Computed values

TiN(100) (clean surface), reaction MoCl5 → MoCl4* + Cl* at a full inhibitor layer of pivalic acid (bound by tBuCOOH → C5H9O2* + ½ H2; 3.9 per nm²), less one molecule per cell,, surface cell area 1.78 nm², p = 10 Pa; transition-state theory on rev-vdW-DF2//r²SCAN+rVV10 (remark: not checked against measurements; a product has no bond to the surface, and might desorb; each molecule is taken to wait as the bound ion; with estimated vibrations); base-10 logarithm of the reverse rate coefficient in s⁻¹ at 400 °C: 5.0
clean (110) facet of Mo, reaction WF6 → WF5* + F*, surface cell area 1.12 nm², p = 10 Pa; transition-state theory on r²SCAN+rVV10 (remark: this method missed its lab check on sticking probabilities; a higher saddle may lie on the way; a lower path may exist); base-10 logarithm of the reverse rate coefficient in s⁻¹ at 250 °C: 4.1
clean (111) facet of Cu, reaction HfCp(NMe2)3 → C11H22HfN3* + H* (by C-H scission; HfCp(NMe2)3 = (cyclopentadienyl)tris(dimethylamido)hafnium) at a full inhibitor layer of hexafluoroacetylacetone (enol) (bound by Hhfac → C5HO2F6* + ½ H2; 2.7 per nm²), surface cell area 1.48 nm², p = 10 Pa; transition-state theory on rev-vdW-DF2//r²SCAN+rVV10 (remark: not checked against measurements; a product has no bond to the surface, and might desorb; an unconfirmed saddle; the inhibitors move aside, over an unknown barrier; with estimated vibrations); base-10 logarithm of the reverse rate coefficient in s⁻¹ at 250 °C: 0.7
clean (0001) facet of Ru, reaction MoCl5 → MoCl4* + Cl* at a full inhibitor layer of aniline (bound by aniline → C6H6N* + ½ H2; 1.9 per nm²), surface cell area 1.57 nm², p = 10 Pa; transition-state theory on optB88-vdW//r²SCAN+rVV10 (remark: not checked against measurements; an unconfirmed saddle; other bonds change too; the inhibitors move aside, over an unknown barrier; with estimated vibrations); base-10 logarithm of the reverse rate coefficient in s⁻¹ at 400 °C: 7.6
amorphous HfO2 with 6.7 OH per nm², reaction WCl5 → WCl4* + Cl*, 1.19 nm² cell, gas at 10 Pa; transition-state theory on optB88-vdW//r²SCAN+rVV10 (remark: r2SCAN+rVV10 missed its lab check on sticking probabilities; a higher saddle may lie on the way; one patch of a glass that a learned potential made; other bonds change too); base-10 logarithm of the reverse rate coefficient in s⁻¹ at 250 °C: 3.9
clean (110) facet of W, reaction Ru(EtCp)2 → C14H17Ru* + H* (by C-H scission; Ru(EtCp)2 = bis(ethylcyclopentadienyl)ruthenium) at a full inhibitor layer of butanethiol (bound by BuSH → C4H9* + S* + ½ H2; 2.7 per nm²), less one molecule per cell,, surface cell area 1.48 nm², p = 10 Pa; transition-state theory on optB88-vdW//r²SCAN+rVV10 (remark: not checked against measurements; a spectator ligand has slipped on or left its metal; no path to this product was searched; with estimated vibrations); base-10 logarithm of the reverse rate coefficient in s⁻¹ at 250 °C: -0.4
amorphous SiO2 film surface with an areal OH density of 4.1/nm², reaction Ru(acac)2(CO)2 → Ru(acac)2(CO)* + CO (Ru(acac)2(CO)2 = bis(acetylacetonato)dicarbonylruthenium) at a full inhibitor layer of acetic acid (bound by AcOH + OH* → C2H3O2* + H2O; 3.4 per nm²), surface cell area 1.45 nm², p = 10 Pa; transition-state theory on r²SCAN+rVV10 (remark: not checked against measurements; an unconfirmed saddle; one patch of a glass that a learned potential made; the slab has a lower form; with estimated vibrations); base-10 logarithm of the reverse rate coefficient in s⁻¹ at 250 °C: 11.1; decadic logarithm of the reaction probability per incident molecule at 250 °C: -19.8
amorphous Al2O3 film surface with an areal OH density of 7.2/nm², reaction O-H* + Hf(NMe2)4 → O-Hf(NMe2)3* + HNMe2 (Hf(NMe2)4 = tetrakis(dimethylamido)hafnium) at a full inhibitor layer of bis(dimethylamino)dimethylsilane (bound by SiMe2(NMe2)2 + H* → SiC4H12N* + C2H7N; 1.8 per nm²), less one molecule per cell,, surface cell area 1.11 nm², p = 10 Pa; transition-state theory on rev-vdW-DF2//r²SCAN+rVV10 (remark: not checked against measurements; one patch of a glass that a learned potential made; other bonds change too; the slab has a lower form; with estimated vibrations); base-10 logarithm of the reverse rate coefficient in s⁻¹ at 250 °C: -2.9; Arrhenius activation energy for product desorption into the gas phase at 250 °C: 1.40 eV; common logarithm of k_des in s⁻¹ for the volatile product at 250 °C: 3.3
a-Si3N4 with an areal density of 4.3 per nm² for NH2 and 4.3 per nm² for NH, reaction N-H* + HfI4 → N-HfI3* + HI at a full inhibitor layer of butanal (bound by butanal → C4H8O*; 0.9 per nm²), surface cell area 1.16 nm², p = 10 Pa; transition-state theory on optB88-vdW//r²SCAN+rVV10 (remark: not checked against measurements; its edge-sharing tetrahedra may be unusually reactive; one patch of a glass that a learned potential made; other bonds change too; the slab has a lower form; with estimated vibrations); base-10 logarithm of the reverse rate coefficient in s⁻¹ at 250 °C: 7.5; Arrhenius activation energy for product desorption into the gas phase at 250 °C: 0.76 eV; common logarithm of k_des in s⁻¹ for the volatile product at 250 °C: 8.5
monoclinic ZrO2(-111), hydroxylated (4.5 bridging OH per nm²), reaction [C2H5O]* + Hf(NMe2)4 → NMe2* + [C2H5O]Hf(NMe2)3 (Hf(NMe2)4 = tetrakis(dimethylamido)hafnium) at a full inhibitor layer of ethanol (bound by EtOH + OH* → C2H5O* + H2O; 4.5 per nm²), surface cell area 1.33 nm², p = 10 Pa; transition-state theory on rev-vdW-DF2//r²SCAN+rVV10 (remark: not checked against measurements; from a constrained structure, not a true saddle; other bonds change too; with estimated vibrations); base-10 logarithm of the reverse rate coefficient in s⁻¹ at 250 °C: 4.8
amorphous Ta2O5 film surface with an areal OH density of 4.7/nm², reaction [C2H3O2]* + MoCl5 → Cl* + [C2H3O2]MoCl4* at a full inhibitor layer of acetic acid (bound by AcOH + OH* → C2H3O2* + H2O; 3.9 per nm²), surface cell area 1.27 nm², p = 10 Pa; transition-state theory on rev-vdW-DF2//r²SCAN+rVV10 (remark: not checked against measurements; from a constrained structure, not a true saddle; in the adsorbed product the ligand only bridges to the surface; one patch of a glass that a learned potential made; other bonds change too; the slab has a lower form; with estimated vibrations); base-10 logarithm of the reverse rate coefficient in s⁻¹ at 400 °C: 8.0
clean (111) facet of Ir, reaction Ru(tmm)(CO)3 → C7H5O3Ru* + H* (by C-H scission; Ru(tmm)(CO)3 = tricarbonyl(trimethylenemethane)ruthenium), surface cell area 1.02 nm², p = 10 Pa; transition-state theory on optB88-vdW//r²SCAN+rVV10 (remark: r2SCAN+rVV10 missed its lab check on sticking probabilities; with estimated vibrations); base-10 logarithm of the reverse rate coefficient in s⁻¹ at 250 °C: 9.4; decadic logarithm of the reaction probability per incident molecule at 250 °C: 0.0